Nb at the (11-22)[1-100] symmetric tilt grain boundary in hcp Ru, one solute atom per 0.95 nm² / GGA-PBEsol (remark: the same calculation in r2SCAN missed its lab check) / solute binding energy at the most stable site relative to a substitutional site in bulk Ru, negative if bound -0.37 eV
zirconium at the coincidence-lattice interface between Ru(0001) and the Si-terminated (111) face of cubic 3C-SiC, solute coverage 1 atom per 0.76 nm², 4:3 coincidence cell, 30° rotation, SiC strained 1.4% and 1.4% / GGA-PBEsol (remark: not checked against measurements; an idealized interface, with no sites tried inside the SiC) / solute binding energy at the most stable site relative to a substitutional site in bulk Ru, negative if bound -1.62 eV
S at the coincidence interface of Ru(0001) with O-terminated α-quartz SiO2(0001), one solute atom per 0.82 nm², matched at 13:4 surface cells, rotated by 13.9°, SiO2 strained by -0.9% and -0.9% / GGA-PBEsol (remark: not checked against measurements; an idealized interface, with no sites tried inside the SiO2) / solute binding energy at the most stable site relative to a substitutional site in bulk Ru, negative if bound -2.53 eV
Al segregated to the coincidence interface between Ru(0001) and TiN(001), solute coverage 1 atom per 1.01 nm², 16:11 coincidence cell, 4.3° rotation, TiN strained 3.1% and -0.2% / GGA-PBEsol (remark: not checked against measurements; an idealized interface, with no sites tried inside the TiN) / solute binding energy at the most stable site relative to a substitutional site in bulk Ru, negative if bound -0.65 eV